Simulation summary

When an O atom (bonded to 1 Ga and 2 Zn at 1.82 to 1.99 Å) in amorphous InGaZnO4 of low density (5.24 g/cm³) (defect-free, quenched sample 5) is calculated with HSE06 on r2SCAN geometries (remark: such values missed their lab check; a learned potential made the glass), the ¹⁷O quadrupole coupling C_Q (eQV_zz/h) is 4.79 MHz.